Calculated properties

With r2SCAN ΔSCF, we obtain for a Pt atom (bonded to 12 Pt at 2.74 to 2.85 Å; 4.6 Å into the electrode from the electrode's outer plane) in a stack of monoclinic HfO2(010) between Pt(111) electrodes (remark: atoms' shifts narrowly missed their lab check; one small model of the interface) a Pt 4f core-level shift relative to the mean binding energy inside the electrode of -0.01 eV.